nickel oxide (Ni7O8) (Fm-3m), gap: own, wavelength: 589, thickness: 500 | r2SCAN+U with independent particles and r2SCAN+U's gap | absorption coefficient at 589 nm: 9.77 per μm | maximum theoretical power conversion efficiency (PCE) of a solar absorber layer 500 nm thick: 17.4 % | ion-clamped dielectric constant within the independent-particle approximation (IPA): 6.29